Calculated properties

crystal  space group  case  method  remark  result
lead titanium oxide  P21/m, No. 11  neutral Pb vacancy defect (Vac(Pb)), supercell size: 30 atoms  BEEF-vdW  doubtful  calculated widest gap in the density of states around EF 1.527 eV
Co4Ga3Ge  P4/mmm  (110) surface, 10.0 Å film  LDA  -  net magnetization 0.00 μB per atom
MgCdSTe  R3m, No. 160  -  N12  -  calculated direct gap Eg,dir 0.491 eV
LaCuO3(100)  Pbcm, No. 57  8.0 Å thin film  HISS  -  calculated direct gap Eg,dir 2.853 eV
AgInSn(110)  F-43m, No. 216  9.3 Å thin film  PBEsol  doubtful  work function Φ 4.26 eV
HMnCl3  P-1, No. 2  -  r²SCAN+rVV10  not the ground state; doubtful  orientationally averaged effective hole mass (harmonic average) 1.477 m0
o-hafnium dioxide  Pca21, No. 29  Br-for-O substitution (Br(O)) (3-fold site), 1 out of 16  v2-sregTM  -  total spin moment per cell 1.003 μB; maximum atom-resolved spin moment 0.312 μB
Hg2OS  I-42d, No. 122  -  r2SCAN  -  elastic stiffness coefficient c44 14.47 GPa; Poisson's ratio (Voigt–Reuss–Hill average) 0.448; isotropic aggregate VP 3.155 km s⁻¹; transverse elastic wave velocity in the polycrystal 0.972 km s⁻¹; Debye temperature ΘD from the average sound velocity 118.4 K
LaSc2NO2(11-20)  P-3m1, No. 164  4.8 Å thin film  PBEsol  -  surface energy σ 2.08 J m-2
IrPt3Sb8  R-3  (0001) surface, 11.2 Å film  r2SCAN  -  surface energy σ 1.11 J m-2
Ga6PAs5  C2, No. 5  -  PBEsol  -  isotropic aggregate VP 5.063 km s⁻¹; transverse elastic wave velocity in the polycrystal 2.954 km s⁻¹; Debye temperature ΘD from the average sound velocity 347.0 K
Mg2CdZnS3Te  Pm  -  HLE17  -  orientationally averaged effective hole mass (harmonic average) 0.505 m0
Sr2Pd4CuGa3  P-4m2, No. 115  -  r2SCAN  -  unit cell dimension a 4.346 Å; unit-cell parameter c 10.35 Å
YSb7  Cm, No. 8  middle pair  HSE06  -  calculated energy gap between occupied and unoccupied states 0.174 eV
CuAuBi2Te6  Cm, No. 8  -  r2SCAN  -  volume 33.5 Å³/atom
Li2OsCl6  R-3  sheet, 1 layer  TM  -  electronic DOS in a window of about ±0.2 eV centered on the Fermi energy 0.649 states/eV per atom; spin polarisation near the Fermi level -100 %; maximum atom-resolved spin moment 1.479 μB